Calculated properties

According to r²SCAN, Ce2AsO2 (space group P-3m1) has a formation enthalpy of -3.0 eV atom⁻¹.

At the r²SCAN level, Zr₃Ir₃PbBi₂ (space group #44) shows a formation enthalpy of -0.7 eV atom⁻¹.

According to r²SCAN, wolframite-type NiMoO₄ has a formation enthalpy of -1.8 eV atom⁻¹. In the lab, NiMoO4 (C2/m) shows a formation enthalpy of -251.3 kcal/mol (298 K).

According to r²SCAN, MgMn2Ni2Ge2 (space group P-4m2) has a formation enthalpy of -0.2 eV atom⁻¹.

At the r²SCAN level, NiPtGe (space group #189) shows a formation enthalpy of -0.3 eV atom⁻¹.

At the r²SCAN level, LiMg₂AgC₆ (space group #2) shows a formation enthalpy of 0.4 eV atom⁻¹.

According to r²SCAN, MoAs4 (space group C2/c) has a formation enthalpy of -0.1 eV atom⁻¹.

At the r²SCAN+D4 level, SiCl3F (space group Pnma) shows a formation enthalpy of -2.0 eV atom⁻¹.

According to r²SCAN, Rb2MgW2O8 (space group C2/m) has a formation enthalpy of -2.5 eV atom⁻¹.

At the r²SCAN+U+rVV10 level, Ni₂GeCl₆ (space group #58) shows a formation enthalpy of -0.9 eV atom⁻¹.

At the r²SCAN level, Na₄Mn₄P₃N (space group #99) shows a formation enthalpy of -0.6 eV atom⁻¹.

At the r²SCAN+rVV10 level, W7Co4B7Te2 (space group Cm) shows a formation enthalpy of -0.3 eV atom⁻¹.